HSE06 with spin–orbit coupling predicts that In0.375Al0.625As0.8125P0.1875/In0.6875Ga0.3125P on InP(001) has a CBO (In0.6875Ga0.3125P − In0.375Al0.625As0.8125P0.1875) of -0.391 eV, a VBO (In0.375Al0.625As0.8125P0.1875 − In0.6875Ga0.3125P) of -0.00322 eV, a calculated band gap of In0.375Al0.625As0.8125P0.1875 of 1.72 eV and a calculated band gap of In0.6875Ga0.3125P of 1.33 eV.
r2SCAN+rVV10 gives Cu3TaTe4(110) with a Ti2InN(0001) overlayer a smallest cross-interface atomic separation of 2.48 Å and an interface dipole of -0.193 eV.
HSE06 with spin–orbit coupling predicts that the InAsP (25% P)/In0.5625Al0.4375As0.5P0.5 heterojunction (substrate: InP(110)) has a CBO (In0.5625Al0.4375As0.5P0.5 − InAs0.75P0.25) of 0.557 eV, a VBO (InAs0.75P0.25 − In0.5625Al0.4375As0.5P0.5) of 0.437 eV, a calculated band gap of InAs0.75P0.25 of 0.598 eV and a calculated band gap of In0.5625Al0.4375As0.5P0.5 of 1.59 eV.
r2SCAN+rVV10 predicts that Ba3As2O8(0001) with a PtCoO2(0001) overlayer, coincidence cell 2 has a smallest cross-interface atomic separation of 2.06 Å and an interface dipole of 3.12 eV.
r2SCAN meta-GGA predicts that B-type O3Sc2 has an ion-clamped dielectric constant (r²SCAN) of 4.63. As measured, O3Sc2 (Ia-3) has an electronic permittivity of 4 (square of refractive index).
r2SCAN meta-GGA gives the Ir3Ta–a-Al2O3 interface (remark: a learned potential made the glass; this method failed a lab check: effective work function on HfO₂) an effective metal work function of 4.76 eV.
r2SCAN with HSE06 band edges gives Er on GaSb(001) (remark: this method failed a lab check: a barrier's change between two contacts on one III–V crystal; this method failed a lab check: a barrier's change between two nitrides or other such compounds on Si or Ge; 4f levels left out) a barrier height Φ_Bn of 0.0991 eV and a barrier height Φ_Bp of 0.438 eV.
r2SCAN+rVV10 with HSE06 band edges gives YZn(110) deposited on ScNiSb(110) (remark: this method failed a lab check: a barrier's change between two metals on one substrate) a barrier height Φ_Bn of 0.217 eV and a barrier height Φ_Bp of 0.144 eV.
r2SCAN+rVV10 with HSE06 band edges gives Mg(0001) deposited on BaZrO3(100) (remark: this method failed a lab check: a barrier's change between two metals on one substrate) a barrier height Φ_Bn of 0.338 eV and a barrier height Φ_Bp of 4.34 eV.
r2SCAN meta-GGA gives Cd3Au on amorphous Al2O3 (remark: a learned potential made the glass) a work function of the separated electrode of 3.88 eV and an unrelaxed work of separation of 0.664 J m-2.
r2SCAN+rVV10 predicts that NiSi(111) with an YSb(100) overlayer has a W_sep of 1.95 J m-2, a smallest cross-interface atomic separation of 2.49 Å and a work function difference (YSb minus NiSi) of -0.442 eV.
HSE06 with r2SCAN's spin-orbit shift predicts that MoSSe on WTeS has a calculated band gap of WTeS of 1.65 eV and a calculated band gap of MoSSe of 1.94 eV.